DFT results

Calculations on Nb2 Se1 Te5 Zr1 in P3m1 (+2.4% biaxial strain in (0001), no Poisson relaxation) with vdW-DF-cx yield an average DOS within approximately ±0.2 eV of the Fermi level of 0.703 states/eV per atom. With DFT-LDA, we obtain for Hf1 Mo5 in Cmmm (keeping the VMo₅ lattice) an average DOS within approximately ±0.2 eV of the Fermi level of 0.460 states/eV per atom. Calculations on Co1 Y1 in Cmcm (keeping the YAl lattice) with TM yield an average DOS within approximately ±0.2 eV of the Fermi level of 0.987 states/eV per atom, a Fermi-surface average of vF of 2.750 10⁵ m/s, a spin polarization ratio near the Fermi energy of -16.45 % and a largest atomic spin magnetic moment of 1.207 μB. Calculations on GeTl2S4 in C2/m with mTASK yield an average DOS within approximately ±0.2 eV of the Fermi level of 0.128 states/eV per atom. Calculations on B6 La1 Y2 in R3̄m (+1% (0001) biaxial strain) with DFT-LDA yield an average DOS within approximately ±0.2 eV of the Fermi level of 0.429 states/eV per atom. Calculations on Sc2O in I41/amd with r2SCAN meta-GGA yield an average DOS within approximately ±0.2 eV of the Fermi level of 0.579 states/eV per atom. With TPSS, we obtain for B2 CuZr an average DOS within approximately ±0.2 eV of the Fermi level of 1.374 states/eV per atom and a Fermi-surface average of vF of 3.001 10⁵ m/s. With LDA (VWN), we obtain for Bi1 Cu2 in P6₃/mmc (keeping the Cu₂In lattice) an average DOS within approximately ±0.2 eV of the Fermi level of 0.348 states/eV per atom. With LAK, we obtain for Hf3 Mg1 N4 in I4/mmm an average DOS within approximately ±0.2 eV of the Fermi level of 0.191 states/eV per atom. With LDA (VWN), we obtain for Au1 Ni2 Zn1 in P4/mmm (at a pressure of 2.5 GPa) an average DOS within approximately ±0.2 eV of the Fermi level of 1.132 states/eV per atom, a Fermi-surface average of vF of 2.493 10⁵ m/s and a largest atomic spin magnetic moment of 0.000 μB. Calculations on Ca2ReO4 in I4/mmm (on the lattice of Ca2MnO4) with r2SCAN meta-GGA yield an average DOS within approximately ±0.2 eV of the Fermi level of 0.218 states/eV per atom. Calculations on MnAs (manganese monoarsenide) in P6₃/mmc with DFT (PBEsol) yield an average DOS within approximately ±0.2 eV of the Fermi level of 0.732 states/eV per atom, a Fermi-surface average of vF of 3.329 10⁵ m/s, a spin polarization ratio near the Fermi energy of -16.06 % and a largest atomic spin magnetic moment of 2.486 μB. In experiments on it, the ordered moment is 3.5 μB (NiAs type, powder, for Mn, 130 K, magnetic form factor extrapolated to zero scattering vector, neutron diffraction).